At the PET-OMat-S (machine-learned potential) level, the (100) surface of NpAsS [P4/nmm] (5.7 Å film) shows a surface energy γ of 1.10 J/m^2.
According to HSE06, the (0001) facet of hcp Ba [P63/mmc] (14.2 Å thick layer) (remark: doubtful: it includes the strain energy of another functional's geometry) has a surface energy γ of 0.31 J/m^2.
At the HSE06 level, the (100) facet of PtV7 [I4/mmm] (8.4 Å thick layer) (remark: doubtful: it includes the strain energy of another functional's geometry) shows a surface energy γ of 2.92 J/m^2.
According to HSE06, the (010) facet of WZnO4 [P21/c] (11.7 Å thick layer) has a surface energy γ of 0.09 J/m^2.
At the MACE-MPA-0 (machine-learned potential) level, the (10-11) surface of HfCu2 [P6/mmm] (15.6 Å film) shows a surface energy γ of 1.46 J/m^2.
According to LDA, the (110) facet of ordered Hf0.25Zr0.75N [P4/mmm] (11.4 Å thick layer) (remark: doubtful: it includes the strain energy of another functional's geometry) has a surface energy γ of 1.81 J/m^2.
According to LDA, the (100) surface of InBi [P4/nmm] (9.8 Å film) (remark: doubtful: it includes the strain energy of another functional's geometry) has a surface energy γ of 0.56 J/m^2.
According to r²SCAN+D3(BJ)+SOC, the (11-20) facet of AgPdZr [P63/mmc] (4.7 Å thick layer) (remark: doubtful: it includes the strain energy of another functional's geometry) has a surface energy γ of 1.68 J/m^2.
At the MACE-MPA-0 (machine-learned potential) level, the (110) facet of RhMo2V3 [P4/mmm] (6.4 Å thick layer) shows a surface energy γ of 2.46 J/m^2.
At the r²SCAN level, the (100) surface of CaCuAl [I4/mmm] (8.6 Å film) (remark: doubtful: it includes the strain energy of another functional's geometry) shows a surface energy γ of 1.00 J/m^2.
According to SevenNet-l3i5 (machine-learned potential), the (010) facet of Ag2GeS2Te [Imm2] (11.9 Å thick layer) has a surface energy γ of 0.19 J/m^2.
At the PBEsol level, the (110) facet of InRuSc [I4mm] (4.7 Å thick layer) shows a surface energy γ of 1.49 J/m^2.
According to EAM (force field), the (001) facet of WTa [P-1] (9.1 Å thick layer) has a surface energy γ of 2.12 J/m^2.
At the HSE06 level, the (11-20) facet of GaVO2 [R-3m] (5.5 Å thick layer) (remark: doubtful: it includes the strain energy of another functional's geometry) shows a surface energy γ of 0.64 J/m^2.
According to PBEsol, the (100) facet of Cu2Ag5 [C2/m] (4.7 Å thick layer) has a surface energy γ of 1.27 J/m^2.
According to r²SCAN+rVV10, the (100) surface of TaCo4Al3 [I4/mmm] (4.1 Å film) (remark: doubtful: it includes the strain energy of another functional's geometry) has a surface energy γ of 2.60 J/m^2.
According to PBEsol, the (110) surface of CrPt5 [P4/mmm] (3.8 Å film) has a surface energy γ of 2.45 J/m^2.
At the PBEsol level, the (110) facet of CoTi2 [I4/mmm] (10.4 Å thick layer) shows a surface energy γ of 2.17 J/m^2.
At the PET-MAD-S 1.6 (machine-learned potential) level, the (001) surface of PtBiS [P213] (12.6 Å film) shows a surface energy γ of 0.48 J/m^2.
According to r²SCAN+rVV10, the (110) facet of V2Ti2ZrN5 [I4/mmm] (6.4 Å thick layer) has a surface energy γ of 1.41 J/m^2.
At the PBEsol level, the (100) facet of In3AsSb2 [C2/m] (9.1 Å thick layer) shows a surface energy γ of 0.37 J/m^2.
At the LDA level, the (11-20) facet of LaSF [P-6m2] (16.4 Å thick layer) (remark: doubtful: it includes the strain energy of another functional's geometry) shows a surface energy γ of 1.09 J/m^2.
At the r²SCAN level, the (110) facet of Al5Ni4Rh [P4/mmm] (6.1 Å thick layer) shows a surface energy γ of 1.80 J/m^2.
At the MACE-MPA-0 (machine-learned potential) level, the (100) facet of AgRuSrP [P4/nmm] (4.0 Å thick layer) shows a surface energy γ of 0.88 J/m^2.